Compound	Space group	Functional	Nearest neighbours (Mg–O) [Å]	Nearest neighbours (Ni–O) [Å]
Mg2NiO3	C2/m	r2SCAN+U	2.09	2.11